Simulation summary

| Formula | System | Method | Remark | Result |
|---|---|---|---|---|
| methylated amorphous SiO₂ with 2.8 Si-CH₃/nm² and 1.4 OH/nm² (model of SiOCH) | reaction O-H* + Hf(MeCp)2Me2 → O-Hf(MeCp)2Me* + CH4 (Hf(MeCp)2Me2 = dimethylbis(methylcyclopentadienyl)hafnium), A = 1.45 nm² per cell | r2SCAN+rVV10 | not checked against measurements; one patch of a glass that a learned potential made; the slab may have a lower form | reaction energy from the separated reactants to the adsorbed products -2.78 eV; reaction energy from the separated reactants to the separated products -2.62 eV; desorption energy of the gaseous by-product 0.15 eV |
| hydrogenated amorphous silicon nitride (SiN:H) with 20% H (modelled as Si44N62H26) | reaction Si-H + H2S → Si-SH + H2 of one molecule with one Si-H bond, at one 1.48 Å bond picked for a low product, with the attacked Si bonded to 1 H and 3 N, and the leaving H to 1 Si, in the product | r2SCAN+rVV10 | the glass is a bond-switching model | attacked-Si Bader charge 2.96 e; AIM charge on the sulfur atom from the reactant molecule -0.69 e |